Ru₃Rh (No. 187) | PBEsol | bulk modulus 334 GPa